Crystal; Space group; Case; Functional; Remark; Result
LaCeN2; R-3m; -; r2SCAN; the magnetic order is undecided; "largest site-resolved magnetic moment 0.55 Bohr magnetons; volume magnetization μ0M 0.00 T; absolute DOS spin polarization at EF 0.00 %; E(lowest non-FM order) − E(FM) -1 meV per magnetic atom"
AsS2; C2221; -; r²SCAN+rVV10; -; ΔHf 0.02 eV per atom
CuBe2GaTe4; I-42m; -; HSE06+D3; -; ΔHf -0.38 eV per atom
Pb2IrO4; Pbam; -; a learned potential, on slabs that it relaxed and DFT didn't; -; "Wulff-averaged surface energy from slabs optimized by a machine learning interatomic potential without DFT relaxation 0.69 J m⁻²; surface area share of the dominant form in the equilibrium morphology (slabs relaxed by ML potential, not DFT) 58 %; flatness of the Wulff polyhedron based on surface slabs relaxed only with a machine-learned force field 1.11; elongation of the Wulff construction from slabs optimized with a machine learning interatomic potential but not with DFT 2.04; sphericity Ψ of the Wulff construction from slabs optimized with a machine-learned interatomic potential and not with DFT 0.86"
FeNi12OsZn2; P4/mmm; -; r2SCAN; -; "largest site-resolved magnetic moment 3.19 Bohr magnetons; volume magnetization μ0M 0.72 T; absolute DOS spin polarization at EF 34 %; E(lowest non-FM order) − E(FM) 12.7 meV per magnetic atom"
AlZr3Ti5WO20; P-1; -; r2SCAN; -; ΔHf -3.31 eV per atom
trirutile-type magnesium bismuthate; -; -; r2SCAN; -; ion-clamped dielectric constant (r²SCAN) 6.02
Na2Co5O10; P21/m; -; r²SCAN+U+rVV10; -; ΔHf -1.23 eV per atom
Ba2TaVO6; I4/mmm; -; PBE0; -; calculated band-gap energy 2.78 eV
CdGa2SiP4(102) surface; I-42m; slab: large; the study of adsorption in HSE06 (starting from r²SCAN's structures); -; H adsorption energy (HSE06) -0.18 eV
ordered Zr0.5Ti0.5Zn2; F-43m; -; r2SCAN; -; V/N 15.7 Å^3/atom
LiGeB6; Cmce; (110) surface; r2SCAN; -; surface formation energy 2.39 J m⁻²
Zr3GeO8; Fmm2; neutral O vacancy, under oxygen-rich conditions; r2SCAN; -; energy of formation 5.43 eV
Rh2InSn3; Fmm2; -; r2SCAN; -; V/N 19.7 Å^3/atom
CdSnO3; Pnma; (100) surface; r2SCAN; -; surface formation energy 1.37 J m⁻²
K2CuSbSe4; I-4; -; HSE06; -; V/N 30.6 Å^3/atom
EuAg12Cd11Ga12Te36; Cm; (110) surface; r²SCAN+rVV10; -; surface formation energy 0.46 J m⁻²
BiSbClF7; P-1; -; HSE06; -; V/N 23.6 Å^3/atom
Pb3MgSe4; Cmmm; -; r²SCAN+rVV10; -; V/N 26.9 Å^3/atom
ordered CdSe0.25S0.75; Pm-3m; -; HSE06; -; calculated band-gap energy 0.78 eV
NbMo2Si6; C222; -; r2SCAN; -; ΔHf -0.46 eV per atom
monoclinic K1.5Na0.5SeO4; -; -; r2SCAN; -; "modulus of elasticity in shear 21 GPa; E 52 GPa"
Sc3Hf2Pt2Cu3Sn5; C2; -; HSE06; -; "calculated minimum direct band gap 0.73 eV; calculated band gap with SOC 0.14 eV"
ordered MnGe0.25Si0.75; R3; -; r2SCAN; -; "largest site-resolved magnetic moment 2.28 Bohr magnetons; volume magnetization μ0M 0.98 T; absolute DOS spin polarization at EF 51 %; E(lowest non-FM order) − E(FM) 50 meV per magnetic atom"